Formula	Symmetry	Case	Method	Remark	Result
NpCl₃	#176	(0001) facet, 4.2 Å thick film	LDA+U+SOC	-	EA 3.36 eV
ZnInGeN₃	#4	substitutional Si on the Ge site (Si(Ge)), 1 in every 6 substituted	r2SCAN	-	cell parameter a 5.707 angstrom; lattice constant b 5.293 angstrom; c lattice constant 5.713 angstrom; ⟨dNN⟩ (dopant site, 4-fold coordination) 1.767 angstrom; lattice volume change on a per-atom basis -1.106 %
Cd2Zn3Se2Te3	Cm	(010) surface, 8.6 Å film	N12-SX	-	valence band maximum below the vacuum level 5.75 eV
LuSb₂O₄Cl	#123	neutral Cl vacancy defect (v(Cl)), simulation box of 32 atoms	HSE06	doubtful	net spin magnetisation per cell 0.000 μB; highest spin magnetic moment among all atomic sites 0.000 μB
RhZn₂Ga	#194	(0001) facet, 7.9 Å thick film	PET-OMat-S (machine-learned potential)	-	surface energy 0.93 J/m2
TiTaGe	#139	neutral Ti vacancy defect (v(Ti)), simulation box of 30 atoms	r2SCAN	-	mean outward NN displacement Δr around the defect -0.013 angstrom; largest displacement magnitude among host-lattice atoms 0.035 angstrom
Ca₂Pt₂Ge	#43	-	PBEsol	-	N(E) within ~0.4 eV of EF 0.396 states/eV per atom
3R β-CuCNS	R3m	Se substituting for Cu, 1 in 16	PBEsol	doubtful	net spin magnetisation per cell 0.398 μB; highest spin magnetic moment among all atomic sites 0.034 μB
Ca4Pt3	R-3m	neutral Pt vacancy (site 2 of 2), 28-atom cell	r2SCAN	-	mean outward NN displacement Δr around the defect 0.075 angstrom; largest displacement magnitude among host-lattice atoms 0.168 angstrom
TaIr3Si2	P4/mmm	-	r2SCAN	-	atomic volume 13.9 Å³/atom
Ga₈P₇As	#146	neutral Ga vacancy defect (v(Ga)) (site 4 of 4), simulation box of 32 atoms	HSE06	-	calculated widest band gap in the vicinity of the Fermi level 0.408 eV; calculated energy gap between occupied and unoccupied states 0.000 eV
ZrPt₂Se₅Te	#8	-	HSE06+D3	-	calculated lowest direct band-gap energy E_dir 1.105 eV
1T-SiTe2	P-3m1	I substituting for Te, 1 in 36	HSE06+D3(BJ)	doubtful	N(E) within ~0.4 eV of EF 0.271 states/eV per atom
MnNiF6	R-3	(11-20) surface, 7.4 Å film	r2SCAN+rVV10	-	highest spin magnetic moment among all atomic sites 2.781 μB
Au₄Ag₃Cd₂	#12	-	r2SCAN	-	ΔHf -0.15 eV atom⁻¹
Ba₂MgBi₂	#36	-	PBEsol	without LO-TO splitting	top zone-centre optical mode 217 cm-1
CdHg₂Se₃	#9	substitutional Sb on the Cd site (Sb(Cd)), 25% Sb substitution	PBEsol	-	calculated energy gap between occupied and unoccupied states 0.000 eV
V5Ga3	I-4m2	(100) surface, 3.6 Å film	PBEsol	-	electron work function 4.24 eV
anti-rutile Ti₂N	-	substitutional Ce on the Ti site (Ce(Ti)), 25% Ce substitution	r2SCAN+D3(BJ)-ATM	-	N(E) within ~0.4 eV of EF 1.018 states/eV per atom
TiCu₆Al	#25	substitutional Ga on the Al site (Ga(Al)), 1 in every 4 substituted	MACE-MPA-0 (machine-learned potential)	-	substitution energy 0.44 eV
NbPt₂	#71	-	r2SCAN+SOC	-	N(E) within ~0.2 eV of EF 0.536 states/eV per atom; Fermi-surface average of vF 6.039 10⁵ m/s
Mo₂SSeTe₂	-	two-dimensional crystal	LDA	doubtful	EA 3.98 eV
Hf₂ZrNb₂S₁₀	#156	neutral S vacancy defect (v(S)) (site 6 of 10), relative to the pure elements, supercell of 45 atoms	PET-OMat-S (machine-learned potential)	doubtful: it includes the strain energy of another functional's geometry	E_form 2.83 eV
Ta₂AgAl₃	#194	neutral Ag antisite on the Ta site (Ag(Ta)), simulation box of 36 atoms	HSE06	-	N(E) within ~0.4 eV of EF 0.254 states/eV per atom
CsSnSb	C2/m	-	PBEsol	-	minimum optical phonon frequency ω_min at the Γ point (imaginary modes negative) 34.30 cm-1
MgHfN₂	#166	(101̄0) facet, 3.7 Å thick film	PBEsol	-	calculated lowest direct band-gap energy E_dir 0.800 eV
Nb₂VAu	#123	substitutional Ta on the Nb site (Ta(Nb)), 25% Ta substitution	MS-PBEl	-	N(E) within ~0.4 eV of EF 0.929 states/eV per atom
Mn₂AsSb	#187	(112̄0) facet, 7.5 Å thick film	r2SCAN	-	surface energy 0.86 J/m2
InGa2Al2N5	I4mm	(110) surface, 8.6 Å film	HSE06	-	surface energy 0.74 J/m2
NbW₂Mo	#71	(010) facet, 6.7 Å thick film	MS0	-	electron work function 4.71 eV
IrIn₆Se₂S	#1	-	r2SCAN	-	N(E) within ~0.4 eV of EF 0.217 states/eV per atom; Hill-averaged shear modulus GH 14.30 GPa; polycrystalline Young's modulus (Hill) 37.04 GPa; VRH Poisson's ratio 0.295
MgRh₂Zn₂	#127	(100) facet, 6.9 Å thick film	HSE06	-	N(E) within ~0.2 eV of EF 0.337 states/eV per atom